Calculated properties

At the r²SCAN level, an O atom (bonded to 4 In; 3.95 Å from the defect) at an O vacancy (charge +2; the missing O was bonded to 4 In; nearest metals In at 2.3 Å, In at 2.3 Å, In at 2.5 Å, In at 2.7 Å and Ga at 3.8 Å) in In-Ga-O in the amorphous phase (In:Ga at. ratio 2:1) (remark: such values missed their lab check; a learned potential made the glass) shows a ¹⁷O quadrupolar coupling constant C_Q of -2.44 MHz and an asymmetry parameter of the nuclear quadrupole interaction of 0.73.
According to r²SCAN, an O atom (bonded to 4 In at 2.08 to 2.30 Å) in amorphous In-Zn oxide (In:Zn = 5:1) (defect-free, quenched sample 5) (remark: such values missed their lab check; a learned potential made the glass) has a ¹⁷O quadrupolar coupling constant C_Q of 1.61 MHz and an asymmetry parameter of the nuclear quadrupole interaction of 0.76.
At the r²SCAN level, an O atom (bonded to 1 In and 2 Ga; to 2 In and 2 Ga without the defect; 3.32 Å from the defect) at interstitial H (charge -1; as a hydroxyl; nearest metals In at 2.4 Å, Ga at 2.4 Å, Ga at 2.5 Å, Ga at 2.8 Å and Ga at 3.1 Å) in amorphous In-Ga oxide (In:Ga = 1:1) (remark: such values missed their lab check; a learned potential made the glass; it may ionize in a larger cell; metals trap two of the electrons, and in HSE06 such forms are almost never as stable as charge +1) shows a ¹⁷O quadrupolar coupling constant C_Q of 4.12 MHz and an asymmetry parameter of the nuclear quadrupole interaction of 0.53.
At the LAK on r²SCAN geometries level, an O atom (bonded to 2 In and 2 Ga; to 1 In and 2 Ga without the defect; 3.08 Å from the defect) at an O vacancy holding one H (charge +1; as H on metal; the missing O was bonded to 2 Ga and 1 Zn; nearest metals Ga at 1.7 Å, Zn at 2.2 Å, Ga at 2.2 Å, Zn at 2.8 Å and Ga at 3.2 Å) in amorphous In-Ga-Zn oxide (In:Ga:Zn = 2:3:1) (remark: such values missed their lab check; a learned potential made the glass; includes a lasting rearrangement of the glass) shows a ¹⁷O quadrupolar coupling constant C_Q of -2.50 MHz.
According to LAK on r²SCAN geometries, an O atom (bonded to 5 Zn; 2.87 Å from the defect) at an O vacancy (charge +2; the missing O was bonded to 2 In and 2 Zn; nearest metals In at 2.2 Å, Zn at 2.2 Å, In at 2.4 Å, Zn at 2.5 Å and Zn at 3.2 Å) in In-Zn-O in the amorphous phase (In:Zn at. ratio 1:5) (remark: such values missed their lab check; a learned potential made the glass; the structure isn't a minimum in HSE06; the sign means little, as η is near 1) has a ¹⁷O quadrupolar coupling constant C_Q of -1.90 MHz.
At the r²SCAN level, an O atom (bonded to 2 In and 1 Ga; 3.33 Å from the defect) at an O vacancy holding two H (charge 0; as two H on metals; the missing O was bonded to 3 In; nearest metals In at 2.1 Å, In at 2.2 Å, In at 2.2 Å, In at 3.0 Å and In at 3.4 Å) in amorphous mixed oxide of indium, gallium and zinc in the atomic proportions 4:1:1 (remark: such values missed their lab check; a learned potential made the glass) shows a ¹⁷O quadrupolar coupling constant C_Q of 5.95 MHz and an asymmetry parameter of the nuclear quadrupole interaction of 0.36.
At the r²SCAN level, an O atom (bonded to 1 Ga and 2 Zn; 3.33 Å from the defect) at an O vacancy holding one H (charge +1; as H on metal; the missing O was bonded to 1 Ga and 3 Zn; nearest metals Zn at 1.9 Å, Zn at 1.9 Å, Ga at 2.0 Å, Zn at 2.4 Å and Zn at 3.7 Å) in Ga-Zn-O in the amorphous phase (Ga:Zn at. ratio 1:1) (remark: such values missed their lab check; a learned potential made the glass) shows a ¹⁷O quadrupolar coupling constant C_Q of 5.34 MHz and an asymmetry parameter of the nuclear quadrupole interaction of 0.35.
According to r²SCAN, an O atom (bonded to 2 In and 2 Ga at 1.86 to 2.38 Å) in amorphous mixed oxide of indium, gallium and zinc in the atomic proportions 1:3:2 (pristine, quenched model 8) (remark: such values missed their lab check; a learned potential made the glass) has a ¹⁷O quadrupolar coupling constant C_Q of 3.73 MHz and an asymmetry parameter of the nuclear quadrupole interaction of 0.53.
At the LAK on r²SCAN geometries level, an O atom (bonded to 1 In and 2 Ga; to 1 In and 3 Ga without the defect; 2.09 Å from the defect) at an O vacancy (charge +2; the missing O was bonded to 1 In and 2 Ga; nearest metals Ga at 2.1 Å, In at 2.1 Å, Ga at 2.2 Å, Ga at 2.6 Å and Ga at 3.4 Å) in amorphous In-Ga oxide (In:Ga = 1:2) (remark: such values missed their lab check; a learned potential made the glass) shows a ¹⁷O quadrupolar coupling constant C_Q of 5.35 MHz.
According to LAK on r²SCAN geometries, an O atom (bonded to 2 In and 2 Zn; 3.67 Å from the defect) at interstitial H (charge -1; as H on metal; nearest metals Zn at 1.6 Å, Zn at 1.7 Å, In at 3.3 Å, Zn at 3.5 Å and In at 3.6 Å) in In-Zn-O in the amorphous phase (In:Zn at. ratio 1:1) (remark: such values missed their lab check; a learned potential made the glass; usually not the lowest form at this charge) has a ¹⁷O quadrupolar coupling constant C_Q of -1.34 MHz.
At the HSE06 on r²SCAN geometries level, an O atom (bonded to 3 Ga; 3.18 Å from the defect) at interstitial H (charge +1; as a hydroxyl; nearest metals Ga at 2.4 Å, Ga at 2.5 Å, Ga at 2.9 Å, Ga at 3.1 Å and Zn at 3.3 Å) in Ga-Zn-O in the amorphous phase (Ga:Zn at. ratio 5:1) (remark: such values missed their lab check; a learned potential made the glass) shows a ¹⁷O quadrupolar coupling constant C_Q of 4.61 MHz.
At the LAK on r²SCAN geometries level, an O atom (bonded to 4 Zn; 3.10 Å from the defect) at an O vacancy holding two H (charge 0; as two H on metals; the missing O was bonded to 1 In, 1 Ga and 2 Zn; nearest metals In at 2.1 Å, Zn at 2.1 Å, Zn at 2.1 Å, Ga at 2.5 Å and Zn at 3.4 Å) in amorphous mixed oxide of indium, gallium and zinc in the atomic proportions 1:1:2 (remark: such values missed their lab check; a learned potential made the glass) shows a ¹⁷O quadrupolar coupling constant C_Q of -0.99 MHz.
At the r²SCAN level, an O atom (bonded to 4 In at 2.12 to 2.21 Å) in In-Zn-O in the amorphous phase (In:Zn at. ratio 2:1) (pristine, quenched model 3) (remark: such values missed their lab check; a learned potential made the glass) shows a ¹⁷O quadrupolar coupling constant C_Q of 1.79 MHz and an asymmetry parameter of the nuclear quadrupole interaction of 0.21.
According to LAK on r²SCAN geometries, an O atom (bonded to 2 In and 2 Zn; 2.82 Å from the defect) at interstitial H (charge -1; as H on metal; nearest metals Zn at 1.6 Å, In at 1.8 Å, Zn at 2.3 Å, Zn at 3.3 Å and In at 3.4 Å) in In-Zn-O in the amorphous phase (In:Zn at. ratio 1:2) (remark: such values missed their lab check; a learned potential made the glass; usually not the lowest form at this charge) has a ¹⁷O quadrupolar coupling constant C_Q of 1.71 MHz.
At the HSE06 on r²SCAN geometries level, an O atom (bonded to 4 Zn; 3.91 Å from the defect) at interstitial H (charge +1; as a hydroxyl; nearest metals Zn at 2.3 Å, Zn at 2.4 Å, Zn at 2.5 Å, Zn at 2.8 Å and In at 3.3 Å) in In-Zn-O in the amorphous phase (In:Zn at. ratio 1:3) (remark: such values missed their lab check; a learned potential made the glass; includes a lasting rearrangement of the glass) shows a ¹⁷O quadrupolar coupling constant C_Q of 2.39 MHz.
According to r²SCAN, an O atom (bonded to 4 Zn; 3.40 Å from the defect) at an O vacancy holding two H (charge 0; as two H on metals; the missing O was bonded to 1 Ga and 3 Zn; nearest metals Ga at 1.6 Å, Zn at 2.1 Å, Zn at 2.2 Å, Zn at 3.0 Å and Zn at 3.5 Å) in Ga-Zn-O in the amorphous phase (Ga:Zn at. ratio 1:5) (remark: such values missed their lab check; a learned potential made the glass; includes a lasting rearrangement of the glass) has a ¹⁷O quadrupolar coupling constant C_Q of 4.27 MHz and an asymmetry parameter of the nuclear quadrupole interaction of 0.40.